Sb2Se2Te (No. 160), Ir_Sb (next to 6 Se), 1 in 14 by r2SCAN+rVV10+SOC => substitutional energy 0.5 eV
HfNbN2 (P-6m2), B substituting for N (next to 3 Hf and 3 Nb), 1 in 24 by optB88-vdW => electronic DOS in a window of about ±0.4 eV centered on the Fermi energy 0.294 states/eV per atom
MnAg3F7 (No. 8) by HSE03 => calculated band gap 2.2 eV
SiSbSe3 (No. 148) by r2SCAN+D3(BJ) => enthalpy of formation -0.4 eV/atom